DFT results

We ran BEEF-vdW on the W_Ta defect (site 4 of 5) in MoTa₇ (Pmmm) (1 in 28) (remark: doubtful: it includes the strain energy of another functional's geometry) and found that its energy of substitution is -0.1 eV.

When the Ga_Cd defect in Cd₂Mg₂CsAs₃ (Pmmm) (1 in 8) is calculated with r²SCAN+rVV10 (remark: doubtful: it includes the strain energy of another functional's geometry), the energy of substitution is 0.5 eV.

When the S_Se defect in Zn₃BeSe₄ (P-43m) (1 in 16) is calculated with r²SCAN, the energy of substitution is -0.3 eV.

When Cu substituting for Ta in β-TaNO (P21/c) (1 in 8) is calculated with r²SCAN, the energy of substitution is 10.1 eV.

We ran HSE on the Mo_Sn defect in cubic SnNb₃ (1 in 8) and found that its energy of substitution is 0.5 eV.

We ran r²SCAN+SOC on Cd substituting for Al (next to 5 Al, 4 Co and 1 Sc) in ScCo4Al8 (Immm) (1 in 16) (remark: doubtful: it includes the strain energy of another functional's geometry) and found that its energy of substitution is 1.3 eV.

We ran r²SCAN on the Hg_Al defect in AlIrW₆ (Pm-3) (1 in 4) and found that its energy of substitution is 3.0 eV.

We ran mBEEF on the Ir_Ge defect in rutile GeO₂ (P4₂/mnm) (1 in 8) (remark: doubtful: it includes the strain energy of another functional's geometry) and found that its energy of substitution is 3.6 eV.

When the Bi_Hf defect in HfBaS₃ (Cmmm) (1 in 6) is calculated with GGA-PBEsol, the energy of substitution is 5.1 eV.

When W substituting for Sc in ScAg3Zn2 (P63/mmc) (1 in 6) is calculated with MS-PBEl (remark: doubtful: it includes the strain energy of another functional's geometry), the energy of substitution is 3.7 eV.

We ran r²SCAN on the Hf_V defect in VLaO₄ (P2₁/c) (1 in 4) and found that its energy of substitution is 1.2 eV.

We ran GGA-PBEsol on the Si_P defect (next to 3 Al and 1 In) in Al₅InP₆ (C222) (1 in 12) (remark: doubtful) and found that its energy of substitution is 2.3 eV.

We ran r²SCAN on the Bi_Te defect (next to 3 Hf) in a sheet of TiHf₂Se₂Te₄ (1 in 12) and found that its energy of substitution is 1.9 eV.

We ran HSE on Se substituting for Zn in ilmenite-type ZnSiO3 (R-3) (1 in 8) (remark: doubtful: it includes the strain energy of another functional's geometry) and found that its energy of substitution is 6.1 eV.

We ran DFT-LDA on Si substituting for As in Li4BaAs2 (R-3m) (1 in 14) (remark: doubtful: it includes the strain energy of another functional's geometry) and found that its energy of substitution is 2.7 eV.

We ran PET-OMat-S (machine-learned potential) on the Mn_Fe defect (next to 1 Co, 10 Fe and 3 Pd) in PdCoFe₆ (R-3m) (1 in 24) and found that its energy of substitution is 0.1 eV.

We ran HSE on the Cd_Pd defect (7-fold site) in Pd₈PtSr₃ (C2/m) (1 in 24) and found that its energy of substitution is -0.6 eV.

When the Zr_Ta defect in Ru₆NbTa₂Ti₃ (P-3m1) (1 in 8) is calculated with PET-OMAD-S (machine-learned potential), the energy of substitution is -0.6 eV.

We ran PET-OMat-S (machine-learned potential) on the Cd_Ag defect in Ag₃K₂RbSb₂ (R-3m) (1 in 12) and found that its energy of substitution is 0.3 eV.

When the K_Sr defect (16-fold site) in Ag₁₁Sr₃ (C2/m) (1 in 6) is calculated with GGA-PBEsol (remark: doubtful), the energy of substitution is 1.5 eV.

We ran r²SCAN on the Pb_Mg defect in Ga₂CuLaMg (I-4m2) (1 in 5) and found that its energy of substitution is 0.1 eV.

When the Hf_W defect in WVGeSi₃ (Amm2) (1 in 6) is calculated with GGA-PBEsol, the energy of substitution is 0.2 eV.

When Br substituting for Te (site 6 of 7) in Mo3VSeTe7 (P3m1) (1 in 21) is calculated with SevenNet-0 (machine-learned potential) (remark: doubtful: it includes the strain energy of another functional's geometry), the energy of substitution is -0.3 eV.

We ran r²SCAN-L on the Ti_Zr defect in Al₃Zr₂ (Fdd2) (1 in 12) (remark: doubtful: it includes the strain energy of another functional's geometry) and found that its energy of substitution is 0.6 eV.